DFT results

| Compound | System | Functional | Remark | Result |
|---|---|---|---|---|
| bare rutile GeO$_{2}$(110) | ordered monolayer of the amine C18H39N (R-NH2 → RNH2*, R = octadecyl), 2.8 molecules per nm², 1 per cell | BEEF-vdW on rev-vdW-DF2 geometries | not checked against measurements; sensitive to the slab's thickness | SAM formation energy per molecule vs the unfunctionalized surface and gas-phase precursor (negative if exothermic) -2.50 eV |
| β-Ga$_{2}$O$_{3}$, clean (010) surface | ordered monolayer of the carboxylic acid C11H5F17O2 (R-COOH → RCOO* + H*, R = 1H,1H,2H,2H-perfluorodecyl, H* on a surface anion), 1.46 molecules per nm², 1 per cell | r²SCAN+rVV10 on rev-vdW-DF2 geometries | not checked against measurements; the uncoated surface has a lower, rebuilt form | SAM formation energy per molecule vs the unfunctionalized surface and gas-phase precursor (negative if exothermic) -4.40 eV |
| bare m-HfO$_{2}$(001) surface | ordered monolayer of the carboxylic acid C13H23F3O2 (R-COOH → RCOO* + H*, R = 12,12,12-trifluorododecyl, H* on a surface anion), 3.79 molecules per nm², 1 per cell | optB88-vdW on rev-vdW-DF2 geometries | not checked against measurements; the surface may rebuild to a lower form; includes a rearrangement of the surface | SAM formation energy per molecule vs the unfunctionalized surface and gas-phase precursor (negative if exothermic) -3.93 eV |
| bare m-ZrO$_{2}$(001) surface | ordered monolayer of the phosphonic acid C8H19O3P (R-PO(OH)2 → RPO3H* + H*, R = octyl, H* on a surface anion), 2.48 molecules per nm², 2 per cell | rev-vdW-DF2 | not checked against measurements; the surface may rebuild to a lower form; protons moved, so the layer isn't quite the equation's product; includes a rearrangement of the surface | SAM formation energy per molecule vs the unfunctionalized surface and gas-phase precursor (negative if exothermic) -4.06 eV; energy change per unit area on reaction of the gas with the uncoated surface (negative if energy is released) -10.1 eV/nm² |
| pristine Ru(0001) | ordered monolayer of the phosphonic acid C6H6F9O3P (R-PO(OH)2 → RPO3H* + ½ H2, R = 1H,1H,2H,2H-perfluorohexyl), 2.65 molecules per nm², 1 per cell | rev-vdW-DF2 | not checked against measurements | SAM formation energy per molecule vs the unfunctionalized surface and gas-phase precursor (negative if exothermic) -2.19 eV; energy change per unit area on reaction of the gas with the uncoated surface (negative if energy is released) -5.8 eV/nm²; work function of the surface without the monolayer 5.35 eV |
| bare TiN(100) | ordered monolayer of the phosphonic acid C6H6F9O3P (R-PO(OH)2 → RPO3H* + ½ H2, R = 1H,1H,2H,2H-perfluorohexyl), 2.8 molecules per nm², 1 per cell | optB88-vdW on rev-vdW-DF2 geometries | not checked against measurements | SAM formation energy per molecule vs the unfunctionalized surface and gas-phase precursor (negative if exothermic) -3.59 eV |
| pristine Ni(111) | ordered monolayer of the phosphonic acid C12H24F3O3P (R-PO(OH)2 → RPO3H* + ½ H2, R = 12,12,12-trifluorododecyl), 3.85 molecules per nm², 1 per cell | optB88-vdW on rev-vdW-DF2 geometries | not checked against measurements | SAM formation energy per molecule vs the unfunctionalized surface and gas-phase precursor (negative if exothermic) -2.87 eV |
| pristine Al(111) | ordered monolayer of the amine C8H19N (R-NH2 → RNH2*, R = octyl), 4.15 molecules per nm², 2 per cell | BEEF-vdW on rev-vdW-DF2 geometries | not checked against measurements; a thicker slab binds a little more weakly | SAM formation energy per molecule vs the unfunctionalized surface and gas-phase precursor (negative if exothermic) -0.93 eV |
| bare Pt(111) | ordered monolayer of the carboxylic acid C5H10O2 (R-COOH → RCOO* + ½ H2, R = butyl), 5 molecules per nm², 1 per cell | r²SCAN+rVV10 on rev-vdW-DF2 geometries | not checked against measurements | SAM formation energy per molecule vs the unfunctionalized surface and gas-phase precursor (negative if exothermic) -0.66 eV; work function of the surface without the monolayer 5.84 eV |
| bare rutile TiO$_{2}$(110) | ordered monolayer of the phosphonic acid C4H11O3P (R-PO(OH)2 → RPO3H* + H*, R = butyl, H* on a surface anion), 2.61 molecules per nm², 1 per cell | optB88-vdW on rev-vdW-DF2 geometries | not checked against measurements; sensitive to the slab's thickness | SAM formation energy per molecule vs the unfunctionalized surface and gas-phase precursor (negative if exothermic) -3.16 eV |
| clean MgO(100) | ordered monolayer of the carboxylic acid C11H5F17O2 (R-COOH → RCOO* + H*, R = 1H,1H,2H,2H-perfluorodecyl, H* on a surface anion), 3.25 molecules per nm², 2 per cell | r²SCAN+rVV10 on rev-vdW-DF2 geometries | not checked against measurements | SAM formation energy per molecule vs the unfunctionalized surface and gas-phase precursor (negative if exothermic) -2.41 eV |
| bare tetragonal SrTiO3(001), TiO2-ended | ordered monolayer of the phosphonic acid C8H19O3P (R-PO(OH)2 → RPO3H* + H*, R = octyl, H* on a surface anion), 3.3 molecules per nm², 1 per cell | r²SCAN+rVV10 on rev-vdW-DF2 geometries | not checked against measurements | SAM formation energy per molecule vs the unfunctionalized surface and gas-phase precursor (negative if exothermic) -4.02 eV |